DFT results

Calculations on FeLiO<sub>7</sub>P<sub>2</sub> in P2<sub>1</sub>/m with r2SCAN+U yield a net spin moment of 0.00 μB/atom.
With r2SCAN+rVV10, we obtain for CdTe in Pnma a net spin moment of 0.00 μB/atom.
With r2SCAN, we obtain for In<sub>2</sub>Sn<sub>5</sub>V<sub>3</sub> in Cmce a net spin moment of 0.00 μB/atom.
Calculations on CrN<sub>4</sub>Th<sub>2</sub> in I4/mmm with PBEsol yield a net spin moment of 0.00 μB/atom.
With r2SCAN+U, we obtain for Rb2BiCu3F11 in Cm a net spin moment of 0.00 μB/atom.
Calculations on As<sub>2</sub>CaMg<sub>2</sub> in P-3m1 with HSE06 yield a net spin moment of 0.00 μB/atom.
With r2SCAN, we obtain for Al<sub>2</sub>CaIr in Cmcm a net spin moment of 0.00 μB/atom.
Calculations on AlCu<sub>2</sub>InS<sub>2</sub>Se<sub>2</sub> in P1 with r2SCAN yield a net spin moment of 0.00 μB/atom.
With r2SCAN+rVV10, we obtain for Bi<sub>2</sub>MgO<sub>6</sub> in P4<sub>2</sub>/mnm a net spin moment of 0.00 μB/atom.
With r2SCAN, we obtain for BiAlO3 in P-1 a net spin moment of 0.00 μB/atom.
Calculations on Rb2(NH2)Cl in Pmn21 with r2SCAN+rVV10 yield a net spin moment of 0.00 μB/atom.
With r2SCAN, we obtain for TiVN2 in P4/nmm a net spin moment of 0.00 μB/atom.